Q: What does r²SCAN+rVV10 give for BeLi₂I₄ (I4̄2m, No. 121)?
A: The cell volume per atom is 32.9 Å^3/atom.